DFT-r2SCAN run on (100)-oriented epsilon-Cu3Sn surface (space group Pmmn, no. 59), 6.4 Å film (remark: doubtful: it includes the strain energy of another functional's geometry) finished: surface energy = 0.99 J/m^2
MACE-MPA-0+D3(BJ) (machine-learned potential) run on (010)-oriented SnGe2N4 surface (space group P21/m, no. 11), 8.0 Å film finished: surface energy = 1.74 J/m^2
DFT-PBE run on (10-10)-oriented tantalum nitride surface (space group P-62m, no. 189), 12.0 Å film (remark: doubtful: it includes the strain energy of another functional's geometry) finished: surface energy = 2.91 J/m^2
DFT-PBE run on (11-20)-oriented InGaPSb surface (space group P3m1, no. 156), 4.2 Å film (remark: doubtful: it includes the strain energy of another functional's geometry) finished: surface energy = 0.35 J/m^2
PET-OMAD-S (machine-learned potential) run on (001)-oriented TiGeSi surface (space group C2/c, no. 15), 10.8 Å film finished: surface energy = 1.80 J/m^2
DFT-PBE run on (110)-oriented LiRhAl2 surface (space group Fm-3m, no. 225), 8.5 Å film (remark: doubtful: it includes the strain energy of another functional's geometry) finished: surface energy = 1.23 J/m^2
DFT (LDA) run on (010)-oriented VWSi4 surface (space group Cmmm, no. 65), 11.7 Å film (remark: doubtful: it includes the strain energy of another functional's geometry) finished: surface energy = 2.60 J/m^2
DFT-PBE run on (001)-oriented rock salt hafnium carbide surface, 9.2 Å film (remark: doubtful: it includes the strain energy of another functional's geometry) finished: surface energy = 1.75 J/m^2 [measured: HfC (phase not stated): mean surface energy = 2.13 J/m² (1723 K, multiphase equilibrium)]
DFT-r2SCAN run on (110)-oriented vacancy-ordered double perovskite cesium hexachlorostannate surface, 3.7 Å film finished: surface energy = 0.14 J/m^2
DFT-PBEsol run on (11-20)-oriented Li2AlGa2As surface (space group P3m1, no. 156), 6.4 Å film finished: surface energy = 0.72 J/m^2
DFT (LDA) run on (010)-oriented HfWO4 surface (space group Cmmm, no. 65), 6.9 Å film (remark: doubtful: it includes the strain energy of another functional's geometry) finished: surface energy = 1.18 J/m^2
EAM (force field) run on CoNiAl2 (space group P21), (100) surface, 9.1 Å film finished: surface energy = 2.50 J/m^2
SevenNet-l3i5+D3(BJ) (machine-learned potential) run on (001)-oriented hafnium oxide surface (space group Pbca, no. 61), 10.1 Å film finished: surface energy = 1.94 J/m^2
CHGNet 0.3.0 (machine-learned potential) run on Mn3Sn (space group P63/mmc), (0001) surface, 8.6 Å film finished: surface energy = 1.15 J/m^2
DFT-r2SCAN run on (11-20)-oriented GeSi3C3Sn surface (space group P3m1, no. 156), 8.4 Å film (remark: doubtful: it includes the strain energy of another functional's geometry) finished: surface energy = 0.95 J/m^2
MACE-MPA-0 (machine-learned potential) run on Sb2Te3 (space group Immm), (100) surface, 8.6 Å film finished: surface energy = 0.15 J/m^2
DFT-PBEsol run on (11-20)-oriented MgFeO2 surface (space group R-3m, no. 166), 8.9 Å film finished: surface energy = 1.65 J/m^2
DFT-PBEsol run on (11-20)-oriented Ga2AlSbAs2 surface (space group P3m1, no. 156), 8.3 Å film finished: surface energy = 0.58 J/m^2
DFT-PBE run on (010)-oriented Cu2GaAlO4 surface (space group C2/m, no. 12), 4.4 Å film finished: surface energy = 1.13 J/m^2
rVV10 run on (100)-oriented KZnBi surface (space group P4/nmm, no. 129), 11.8 Å film (remark: doubtful: it includes the strain energy of another functional's geometry) finished: surface energy = 0.34 J/m^2
MACE-MPA-0+D3(BJ) (machine-learned potential) run on (11-20)-oriented ordered Sc0.5Al0.5N surface (space group R-3m, no. 166), 9.2 Å film finished: surface energy = 3.06 J/m^2
MACE-MPA-0 (machine-learned potential) run on (010)-oriented ordered RuP0.5As0.5 surface (space group Pmc21, no. 26), 19.5 Å film finished: surface energy = 1.76 J/m^2
DFT-PBEsol run on Rb2KScH6 (space group Fm-3m), (110) surface, 13.0 Å film (remark: doubtful: it includes the strain energy of another functional's geometry) finished: surface energy = 0.26 J/m^2
DFT-r2SCAN run on (11-20)-oriented ordered AlSb0.5P0.5 surface (space group R3m, no. 160), 8.2 Å film (remark: doubtful: it includes the strain energy of another functional's geometry) finished: surface energy = 0.65 J/m^2